Relaxed structures from a DFT study of SiH3Cl adsorbed on Si-terminated MnP-type RhSi(011) (axes b < a < c) precovered with 15.2 F per nm²

They can include metastable forms and reference structures, such as a clean host or a free molecule. Learned potentials proposed many of the starting structures, and made any amorphous part.

A slab (ClF24H3Rh48Si49), relaxed in rev-vdW-DF2 with the first 48 atoms held:
125
Lattice="13.2151 0 0 -5.5688 11.9845 0 0 0 27.5" pbc="T T F"
Si 12.645 1.027 6
Si 5.431 1.414 6
Si 7.949 4.023 6
Si 0.735 4.41 6
Si 3.253 7.019 6
Si 9.255 7.406 6
Si -1.443 10.016 6
Si 4.559 10.403 6
Rh 10.353 0.718 6.726
Rh 1.421 2.201 6.726
Rh 5.657 3.714 6.726
Rh 9.94 5.197 6.726
Rh 0.961 6.71 6.726
Rh 5.244 8.194 6.726
Rh -3.735 9.707 6.726
Rh 0.548 11.19 6.726
Rh 3.475 0.243 6.992
Rh 7.711 1.756 6.992
Rh -1.221 3.239 6.992
Rh 3.015 4.752 6.992
Rh 7.298 6.235 6.992
Rh -1.681 7.748 6.992
Rh 2.602 9.231 6.992
Rh 6.838 10.744 6.992
Si 3.701 2.543 7.718
Si 9.702 2.93 7.718
Si -0.995 5.539 7.718
Si 5.006 5.926 7.718
Si 7.524 8.535 7.718
Si 0.31 8.922 7.718
Si 2.828 11.531 7.718
Si -4.386 11.918 7.718
Si 0.161 2.173 8.795
Si 6.162 2.559 8.795
Si 8.68 5.169 8.795
Si 1.466 5.556 8.795
Si 3.984 8.165 8.795
Si -3.23 8.552 8.795
Si -0.712 11.161 8.795
Si 5.289 11.548 8.795
Rh 6.848 0.35 9.521
Rh 11.084 1.863 9.521
Rh 2.152 3.346 9.521
Rh 6.388 4.859 9.521
Rh -2.544 6.343 9.521
Rh 1.692 7.856 9.521
Rh 5.975 9.339 9.521
Rh -3.004 10.852 9.521
Rh 3.737 5.921 9.738
Rh 7.558 11.892 9.728
Rh 4.208 1.371 9.751
Rh 8.44 2.919 9.752
Rh -0.47 4.398 9.804
Rh 8.043 7.376 9.766
Rh -0.965 8.921 9.799
Rh 3.381 10.41 9.804
Si 9.115 0.762 10.497
Si 1.931 1.084 10.503
Si 4.435 3.709 10.472
Si 10.452 4.108 10.521
Si -0.324 6.753 10.536
Si 5.768 7.06 10.514
Si 8.284 9.699 10.476
Si 1.094 10.083 10.466
Si 5.541 0.447 11.62
Si 11.676 0.664 11.583
Si 0.821 3.329 11.6
Si 7.014 3.727 11.635
Si 9.374 6.402 11.587
Si 2.204 6.676 11.63
Si 4.65 9.342 11.655
Si -2.442 9.714 11.681
Rh 7.575 1.48 12.142
Rh 2.357 8.946 12.142
Rh 6.703 10.374 12.087
Rh 3.267 0.034 12.193
Rh 11.716 2.91 12.171
Rh 2.925 4.439 12.17
Rh 7.076 5.986 12.173
Rh 0.302 5.517 12.339
Rh 5.055 2.776 12.449
Rh 4.443 7.001 12.445
Rh -1.705 7.41 12.433
Rh -0.144 10.224 12.372
Rh 4.158 11.613 12.365
Rh 0.808 1.22 12.476
Rh 9.324 4.247 12.493
Rh 8.859 8.674 12.452
Si 2.277 2.711 13.723
Si 4.813 4.868 13.719
F 7.938 11.214 13.796
Si 10.45 5.809 13.887
F 11.417 2.383 14.224
Si 0.964 11.125 14.226
F 6.906 0.752 14.255
F 6.385 5.128 14.263
F 7.016 7.887 14.295
Si 5.386 7.994 14.348
Si -0.31 7.314 14.376
F 0.908 8.408 14.357
Si -3.983 10.104 14.443
F 2.468 10.524 14.38
F -2.98 11.428 14.371
F 10.212 0.385 14.459
F 3.518 1.944 14.465
F 9.137 2.913 14.562
F 0.62 5.972 14.593
F 5.19 9.581 14.569
F -1.841 4.977 14.904
F 9.343 6.451 14.853
F -2.787 9.092 14.901
F 1.384 3.205 14.955
F 4.133 4.714 15.166
Si 10.107 1.808 15.314
F 0.206 10.911 15.599
F 4.979 7.363 15.753
F -0.955 7.509 15.807
F 8.384 10.024 15.791
F 8.904 1.247 16.234
F 11.101 2.151 16.504
H 2.198 7.09 16.722
H 3.094 9.356 16.84
Si 2.547 8.219 17.628
Cl 0.815 8.86 18.553
H 3.518 7.778 18.66

A slab (ClF24H3Rh48Si49), relaxed in rev-vdW-DF2 with the first 48 atoms held:
125
Lattice="13.2151 0 0 -5.5688 11.9845 0 0 0 27.5" pbc="T T F"
Si 12.645 1.027 6
Si 5.431 1.414 6
Si 7.949 4.023 6
Si 0.735 4.41 6
Si 3.253 7.019 6
Si 9.255 7.406 6
Si -1.443 10.016 6
Si 4.559 10.403 6
Rh 10.353 0.718 6.726
Rh 1.421 2.201 6.726
Rh 5.657 3.714 6.726
Rh 9.94 5.197 6.726
Rh 0.961 6.71 6.726
Rh 5.244 8.194 6.726
Rh -3.735 9.707 6.726
Rh 0.548 11.19 6.726
Rh 3.475 0.243 6.992
Rh 7.711 1.756 6.992
Rh -1.221 3.239 6.992
Rh 3.015 4.752 6.992
Rh 7.298 6.235 6.992
Rh -1.681 7.748 6.992
Rh 2.602 9.231 6.992
Rh 6.838 10.744 6.992
Si 3.701 2.543 7.718
Si 9.702 2.93 7.718
Si -0.995 5.539 7.718
Si 5.006 5.926 7.718
Si 7.524 8.535 7.718
Si 0.31 8.922 7.718
Si 2.828 11.531 7.718
Si -4.386 11.918 7.718
Si 0.161 2.173 8.795
Si 6.162 2.559 8.795
Si 8.68 5.169 8.795
Si 1.466 5.556 8.795
Si 3.984 8.165 8.795
Si -3.23 8.552 8.795
Si -0.712 11.161 8.795
Si 5.289 11.548 8.795
Rh 6.848 0.35 9.521
Rh 11.084 1.863 9.521
Rh 2.152 3.346 9.521
Rh 6.388 4.859 9.521
Rh -2.544 6.343 9.521
Rh 1.692 7.856 9.521
Rh 5.975 9.339 9.521
Rh -3.004 10.852 9.521
Rh 4.211 1.355 9.744
Rh 3.728 5.901 9.747
Rh -0.962 8.92 9.705
Rh 7.541 11.895 9.695
Rh 8.444 2.947 9.809
Rh -0.47 4.394 9.775
Rh 8.033 7.359 9.759
Rh 3.374 10.403 9.762
Si -0.279 6.776 10.439
Si 1.093 10.053 10.383
Si 9.094 0.754 10.481
Si 1.947 1.036 10.462
Si 4.426 3.705 10.481
Si 10.477 4.116 10.53
Si 5.757 7.075 10.52
Si 8.314 9.707 10.47
Si 5.487 0.35 11.628
Si 11.573 0.691 11.581
Si 0.815 3.391 11.636
Si 9.354 6.362 11.644
Si 4.655 9.343 11.594
Si 6.935 3.687 11.661
Si 2.316 6.682 11.655
Rh 7.535 1.385 12.149
Rh -1.804 7.348 12.143
Rh 2.32 8.957 12.12
Rh 6.764 10.476 12.126
Rh 11.768 2.973 12.151
Rh 2.877 4.295 12.202
Rh 7.079 5.989 12.206
Rh -2.439 11.763 12.178
Rh 0.65 1.068 12.348
Rh 0.357 5.642 12.348
Rh -0.184 10.109 12.286
Rh 4.098 11.534 12.323
Rh 4.993 2.608 12.407
Rh 8.712 8.583 12.414
Rh 9.257 4.191 12.498
Rh 4.645 7.238 12.495
Si -2.397 9.488 12.976
Si -4.493 10.925 13.364
Si 2.278 2.343 13.584
F 4.25 5.234 13.729
Si 6.161 8.723 13.713
F 9.337 2.185 13.772
F 7.167 0.216 14.235
Si 0.924 10.706 14.212
F 3.47 1.451 14.3
F 11.613 2.129 14.312
F -2.208 6.538 14.299
Si 5.432 3.993 14.373
F 6.506 5.25 14.374
F 2.27 9.772 14.371
F 9.898 0.025 14.534
Si 10.017 5.236 14.474
Si 0.856 6.518 14.468
F -2.249 9.377 14.589
F 7.248 7.971 14.66
F 6.542 2.858 14.791
F 2.39 6.809 14.822
F 0.143 7.931 14.75
F 5.232 9.434 14.815
F 1.548 2.947 14.877
F -4.501 10.995 14.965
Si 10.324 1.49 15.153
F 10.901 4.312 15.422
F 8.859 5.807 15.395
F 0.317 5.507 15.568
F 0.182 10.644 15.607
F 4.52 3.882 15.675
F 9.282 2.197 16.122
F 11.293 0.888 16.284
Cl 4.905 6.927 16.979
H 6.646 9.22 17.404
H 7.715 7.038 17.71
Si 6.494 7.848 17.952
H 6.165 7.891 19.4

A slab (ClF24H3Rh48Si49), relaxed in rev-vdW-DF2 with the first 48 atoms held:
125
Lattice="13.2151 0 0 -5.5688 11.9845 0 0 0 27.5" pbc="T T F"
Si 12.645 1.027 6
Si 5.431 1.414 6
Si 7.949 4.023 6
Si 0.735 4.41 6
Si 3.253 7.019 6
Si 9.255 7.406 6
Si -1.443 10.016 6
Si 4.559 10.403 6
Rh 10.353 0.718 6.726
Rh 1.421 2.201 6.726
Rh 5.657 3.714 6.726
Rh 9.94 5.197 6.726
Rh 0.961 6.71 6.726
Rh 5.244 8.194 6.726
Rh -3.735 9.707 6.726
Rh 0.548 11.19 6.726
Rh 3.475 0.243 6.992
Rh 7.711 1.756 6.992
Rh -1.221 3.239 6.992
Rh 3.015 4.752 6.992
Rh 7.298 6.235 6.992
Rh -1.681 7.748 6.992
Rh 2.602 9.231 6.992
Rh 6.838 10.744 6.992
Si 3.701 2.543 7.718
Si 9.702 2.93 7.718
Si -0.995 5.539 7.718
Si 5.006 5.926 7.718
Si 7.524 8.535 7.718
Si 0.31 8.922 7.718
Si 2.828 11.531 7.718
Si -4.386 11.918 7.718
Si 0.161 2.173 8.795
Si 6.162 2.559 8.795
Si 8.68 5.169 8.795
Si 1.466 5.556 8.795
Si 3.984 8.165 8.795
Si -3.23 8.552 8.795
Si -0.712 11.161 8.795
Si 5.289 11.548 8.795
Rh 6.848 0.35 9.521
Rh 11.084 1.863 9.521
Rh 2.152 3.346 9.521
Rh 6.388 4.859 9.521
Rh -2.544 6.343 9.521
Rh 1.692 7.856 9.521
Rh 5.975 9.339 9.521
Rh -3.004 10.852 9.521
Rh 4.211 1.355 9.745
Rh 3.728 5.901 9.747
Rh -0.962 8.92 9.705
Rh 7.541 11.895 9.695
Rh 8.444 2.947 9.809
Rh -0.47 4.394 9.775
Rh 8.034 7.359 9.759
Rh 3.374 10.403 9.762
Si -0.279 6.776 10.439
Si 1.093 10.053 10.383
Si 9.094 0.754 10.481
Si 1.947 1.036 10.462
Si 4.426 3.705 10.481
Si 10.477 4.116 10.53
Si 5.757 7.075 10.52
Si 8.314 9.707 10.47
Si 5.487 0.35 11.628
Si 11.573 0.691 11.581
Si 0.815 3.392 11.636
Si 9.354 6.362 11.644
Si 4.654 9.343 11.594
Si 6.935 3.688 11.661
Si 2.317 6.682 11.655
Rh 7.535 1.385 12.149
Rh -1.804 7.348 12.144
Rh 2.32 8.957 12.12
Rh 6.764 10.476 12.126
Rh 11.768 2.973 12.151
Rh 2.877 4.296 12.202
Rh 7.079 5.989 12.206
Rh -2.439 11.764 12.178
Rh 0.65 1.068 12.348
Rh 0.357 5.643 12.349
Rh -0.184 10.11 12.286
Rh 4.097 11.534 12.323
Rh 4.993 2.608 12.407
Rh 8.713 8.584 12.414
Rh 9.257 4.191 12.498
Rh 4.645 7.238 12.495
Si -2.396 9.489 12.976
Si -4.493 10.925 13.364
Si 2.278 2.344 13.584
F 4.25 5.234 13.73
Si 6.162 8.722 13.713
F 9.339 2.184 13.772
F 7.166 0.218 14.235
Si 0.924 10.708 14.212
F 3.471 1.452 14.301
F 11.615 2.126 14.313
F -2.212 6.541 14.3
Si 5.432 3.995 14.374
F 6.506 5.252 14.373
F 2.271 9.774 14.371
F 9.896 0.024 14.534
Si 10.018 5.235 14.475
Si 0.858 6.52 14.468
F -2.248 9.378 14.589
F 0.143 7.932 14.75
F 7.25 7.972 14.659
F 6.544 2.861 14.792
F 2.392 6.812 14.822
F 5.232 9.432 14.815
F 1.548 2.947 14.877
F -4.501 10.995 14.965
Si 10.325 1.489 15.153
F 10.908 4.312 15.418
F 8.86 5.8 15.399
F 0.32 5.509 15.568
F 0.182 10.645 15.607
F 4.522 3.885 15.677
F 9.286 2.199 16.122
F 11.293 0.885 16.284
Cl 4.937 6.929 16.995
H 6.643 9.254 17.393
H 7.752 7.092 17.701
Si 6.519 7.882 17.95
H 6.203 7.927 19.4

A slab (ClF24H3Rh48Si49), relaxed in rev-vdW-DF2 with the first 48 atoms held:
125
Lattice="13.2151 0 0 -5.5688 11.9845 0 0 0 27.5" pbc="T T F"
Si 12.645 1.027 6
Si 5.431 1.414 6
Si 7.949 4.023 6
Si 0.735 4.41 6
Si 3.253 7.019 6
Si 9.255 7.406 6
Si -1.443 10.016 6
Si 4.559 10.403 6
Rh 10.353 0.718 6.726
Rh 1.421 2.201 6.726
Rh 5.657 3.714 6.726
Rh 9.94 5.197 6.726
Rh 0.961 6.71 6.726
Rh 5.244 8.194 6.726
Rh -3.735 9.707 6.726
Rh 0.548 11.19 6.726
Rh 3.475 0.243 6.992
Rh 7.711 1.756 6.992
Rh -1.221 3.239 6.992
Rh 3.015 4.752 6.992
Rh 7.298 6.235 6.992
Rh -1.681 7.748 6.992
Rh 2.602 9.231 6.992
Rh 6.838 10.744 6.992
Si 3.701 2.543 7.718
Si 9.702 2.93 7.718
Si -0.995 5.539 7.718
Si 5.006 5.926 7.718
Si 7.524 8.535 7.718
Si 0.31 8.922 7.718
Si 2.828 11.531 7.718
Si -4.386 11.918 7.718
Si 0.161 2.173 8.795
Si 6.162 2.559 8.795
Si 8.68 5.169 8.795
Si 1.466 5.556 8.795
Si 3.984 8.165 8.795
Si -3.23 8.552 8.795
Si -0.712 11.161 8.795
Si 5.289 11.548 8.795
Rh 6.848 0.35 9.521
Rh 11.084 1.863 9.521
Rh 2.152 3.346 9.521
Rh 6.388 4.859 9.521
Rh -2.544 6.343 9.521
Rh 1.692 7.856 9.521
Rh 5.975 9.339 9.521
Rh -3.004 10.852 9.521
Rh 4.209 1.372 9.722
Rh 3.359 10.361 9.721
Rh 8.437 2.902 9.775
Rh -0.467 4.395 9.751
Rh 3.743 5.901 9.795
Rh 8.053 7.405 9.79
Rh 7.562 11.917 9.787
Rh -0.937 8.966 9.884
Si 1.955 1.087 10.43
Si 9.124 0.693 10.544
Si 4.407 3.683 10.532
Si 10.468 4.065 10.493
Si -0.269 6.736 10.472
Si 5.751 7.08 10.489
Si 1.109 10.118 10.457
Si 8.293 9.755 10.553
Si 5.501 0.482 11.602
Si 11.607 0.691 11.621
Si 0.825 3.35 11.599
Si 6.939 3.655 11.626
Si 9.265 6.316 11.602
Si 2.199 6.68 11.604
Si 4.705 9.419 11.616
Rh 7.009 5.927 12.133
Rh -1.889 7.192 12.11
Rh 2.451 9.016 12.091
Si -2.283 9.52 12.129
Rh -2.352 11.924 12.06
Rh 7.525 1.417 12.219
Rh 11.705 3.015 12.185
Rh 0.603 1.091 12.275
Rh 2.844 4.395 12.29
Rh 6.791 10.459 12.342
Rh 9.211 4.129 12.443
Rh 0.298 5.615 12.422
Rh 4.383 6.98 12.381
Rh 8.819 8.553 12.394
Rh -0.02 10.317 12.38
Rh 5.004 2.764 12.53
Rh 4.139 11.736 12.557
Si 10.238 1.795 13.713
Si 4.87 4.892 13.698
F 6.864 7.912 13.783
F -1.878 9.433 13.789
F 0.975 8.558 13.968
F -3.444 11.593 14.102
F 1.068 2.104 14.215
F 6.438 5.248 14.198
Si -4.923 10.826 14.219
Si 2.294 3.237 14.287
F -2.631 6.668 14.278
Si 0.802 6.932 14.3
Si 5.796 9.182 14.332
Si 7.013 0.7 14.397
Si 10.113 5.093 14.392
F 4.582 8.023 14.382
F 0.374 11.419 14.439
F 4.685 10.42 14.556
F 9.169 2.504 14.741
F 11.345 1.362 14.799
F 3.473 2.242 14.771
F -4.347 9.401 14.76
F -1.785 4.41 15.002
F 2.229 6.682 14.966
F 4.286 4.911 15.194
F 8.164 0.086 15.325
F 6.274 1.815 15.276
F 1.746 4.05 15.536
F -0.245 6.919 15.492
F 7.714 11.593 15.481
F 9.03 5.168 15.551
F 6.382 9.195 15.813
H 6.574 4.471 16.911
H 7.422 2.451 17.995
Cl 4.534 2.775 18.096
Si 6.447 3.569 18.084
H 6.638 4.328 19.347

A slab (F24Rh48Si48), relaxed in rev-vdW-DF2 with the first 48 atoms held:
120
Lattice="13.2151 0 0 -5.5688 11.9845 0 0 0 27.5" pbc="T T F"
Si 12.645 1.027 6
Si 5.431 1.414 6
Si 7.949 4.023 6
Si 0.735 4.41 6
Si 3.253 7.019 6
Si 9.255 7.406 6
Si -1.443 10.016 6
Si 4.559 10.403 6
Rh 10.353 0.718 6.726
Rh 1.421 2.201 6.726
Rh 5.657 3.714 6.726
Rh 9.94 5.197 6.726
Rh 0.961 6.71 6.726
Rh 5.244 8.194 6.726
Rh -3.735 9.707 6.726
Rh 0.548 11.19 6.726
Rh 3.475 0.243 6.992
Rh 7.711 1.756 6.992
Rh -1.221 3.239 6.992
Rh 3.015 4.752 6.992
Rh 7.298 6.235 6.992
Rh -1.681 7.748 6.992
Rh 2.602 9.231 6.992
Rh 6.838 10.744 6.992
Si 3.701 2.543 7.718
Si 9.702 2.93 7.718
Si -0.995 5.539 7.718
Si 5.006 5.926 7.718
Si 7.524 8.535 7.718
Si 0.31 8.922 7.718
Si 2.828 11.531 7.718
Si -4.386 11.918 7.718
Si 0.161 2.173 8.795
Si 6.162 2.559 8.795
Si 8.68 5.169 8.795
Si 1.466 5.556 8.795
Si 3.984 8.165 8.795
Si -3.23 8.552 8.795
Si -0.712 11.161 8.795
Si 5.289 11.548 8.795
Rh 6.848 0.35 9.521
Rh 11.084 1.863 9.521
Rh 2.152 3.346 9.521
Rh 6.388 4.859 9.521
Rh -2.544 6.343 9.521
Rh 1.692 7.856 9.521
Rh 5.975 9.339 9.521
Rh -3.004 10.852 9.521
Rh 4.212 1.356 9.746
Rh 3.727 5.9 9.745
Rh -0.962 8.919 9.705
Rh 7.54 11.893 9.698
Rh 8.444 2.947 9.808
Rh -0.471 4.394 9.775
Rh 8.035 7.36 9.759
Rh 3.374 10.403 9.761
Si -0.278 6.775 10.44
Si 1.092 10.053 10.381
Si 9.094 0.754 10.48
Si 1.946 1.036 10.462
Si 4.426 3.705 10.482
Si 10.476 4.116 10.53
Si 5.758 7.075 10.515
Si 8.313 9.707 10.474
Si 5.487 0.353 11.629
Si 11.574 0.687 11.581
Si 0.814 3.391 11.636
Si 9.355 6.362 11.644
Si 4.651 9.342 11.593
Si 6.936 3.688 11.662
Si 2.316 6.681 11.654
Rh 7.536 1.385 12.149
Rh -1.802 7.348 12.143
Rh 2.317 8.957 12.119
Rh 6.758 10.469 12.137
Rh 11.768 2.971 12.15
Rh 2.876 4.295 12.201
Rh 7.079 5.989 12.201
Rh -2.438 11.766 12.179
Rh 0.65 1.067 12.35
Rh -0.184 10.112 12.284
Rh 4.097 11.533 12.323
Rh 4.993 2.611 12.41
Rh 0.359 5.642 12.351
Rh 8.716 8.585 12.414
Rh 9.258 4.191 12.5
Rh 4.639 7.233 12.484
Si -2.396 9.49 12.973
Si -4.495 10.925 13.368
Si 2.278 2.344 13.584
F 4.249 5.239 13.727
Si 6.144 8.724 13.722
F 9.342 2.178 13.763
F 7.171 0.218 14.233
Si 0.925 10.709 14.21
F 3.473 1.459 14.307
F 11.616 2.129 14.309
F -2.204 6.537 14.297
Si 5.433 4.001 14.375
F 6.506 5.258 14.377
F 2.27 9.773 14.369
F 9.912 0.02 14.535
Si 10.018 5.237 14.478
Si 0.86 6.514 14.472
F 7.236 7.955 14.644
F -2.242 9.379 14.585
F 0.151 7.93 14.75
F 6.535 2.859 14.793
F 2.392 6.8 14.84
F 1.547 2.951 14.874
F 5.195 9.363 14.851
F -4.495 10.999 14.968
Si 10.33 1.489 15.153
F 10.902 4.309 15.421
F 8.862 5.81 15.396
F 0.311 5.503 15.567
F 0.182 10.648 15.604
F 4.544 3.931 15.697
F 9.278 2.192 16.113
F 11.299 0.898 16.287
